DFT results

PBEsol+DMFT gives Mo3Pt5 [Cmmm] a largest lasting magnetic moment of any d shell in the paramagnetic regime of 0.322 Bohr magnetons, a maximum short-time (τ = 0) d-shell moment of 1.823 Bohr magnetons and a m*/m<sub>band</sub> of 1.150.
r²SCAN+SOC gives Pd2Cd [C2/m] a calculated energy gap of 0.00 eV.
PBEsol predicts that Co4PtNi4 [I4/mmm] has a total magnetic moment per atom of 1.05 μB per atom.
HSE06+D3 gives ZrAs<sub>2</sub>O<sub>6</sub>F<sub>2</sub> [P-3m1] (+2.4% uniaxial deformation along [0001]) a mean atomic volume of 15.8 Å3/atom.
HSE06 gives CaGeO<sub>3</sub> wollastonite [P-1] (under biaxial strain of +1.6% in the (001) plane) a calculated direct gap E<sub>g</sub>,dir of 5.369 eV.
PBEsol predicts that Ba3In2As2P2 [Cm] (+1.5% biaxial strain in the (001) plane, other dimensions held) (remark: doubtful: the gap is so narrow that the bands may be crossed or inverted) has a calculated energy gap of 0.02 eV.
MACE-MPA-0 (machine-learned potential) gives Co<sub>6</sub>Sn<sub>5</sub>Al [Cmmm] a bulk modulus B<sub>0</sub> of 127 GPa.
PBEsol gives SrCu<sub>6</sub>F<sub>8</sub> [R-3] ((0001) in-plane biaxial strain of +2.25%, no out-of-plane cell relaxation) (remark: doubtful: the gap is so narrow that the bands may be inverted) a m<sub>h</sub>* (harmonic average over directions) of 5.124 m_0.
PET-MAD-S 1.6 (machine-learned potential) gives BeHg3Se2Te2 [Pmm2] a heat of formation of -0.29 eV atom⁻¹.
PBEsol gives KHgF<sub>3</sub> [Pm-3m] an isotropic Poisson ratio (VRH) of 0.396, a speed of sound (longitudinal, polycrystalline) of 3.738 km/s, a v<sub>t</sub> (polycrystal) of 1.554 km/s and an elastic-constant Debye temperature T<sub>D</sub> of 198.2 K.
PBEsol predicts that MnFe5Al6 [P4/mmm] has a density of states within about 0.4 eV of the Fermi energy of 1.080 states/eV per atom, a DOS spin polarization near E<sub>F</sub> of -58.66 % and a highest spin moment of any atom of 2.085 Bohr magnetons.
DD-RSH-CAM gives Sr<sub>2</sub>Al<sub>2</sub>O<sub>5</sub> [Immm] a calculated energy gap of 6.22 eV.